bare Ru(0001), reaction Ru(EtCp)2 → C14H17Ru* + H* (by C-H scission; Ru(EtCp)2 = bis(ethylcyclopentadienyl)ruthenium) at a full inhibitor layer of butylphosphonic acid (bound by BuPO3H2 → PC4H10O3* + ½ H2; 5.7 per nm²), 1.57 nm² cell by optB88-vdW//r2SCAN+rVV10 (remark: not checked against measurements; a structure isn't fully relaxed; a surface atom is drawn up, over an unknown barrier; from a constrained structure, not a true saddle; the reference layer relaxed to a lower form) → apparent barrier (transition state vs. separated reactants) 7.35 eV, E_a from the adsorbed state 8.24 eV, ΔE_TS, inhibited minus uninhibited surface, each at its best site 9.02 eV